Computed values

## body-centered cubic Ta, under uniaxial strain of +2.4% in the [111] direction, other dimensions fixed
HISS+SOC results
mean density of states in a window of roughly ±0.2 eV centred on E$_{F}$: 1.053 states/eV per atom
mean Fermi velocity ⟨v$_{F}$⟩: 6.648 10⁵ m/s
strain energy: 10.28 meV per atom
σ (uniaxial, tension positive): 7.423 GPa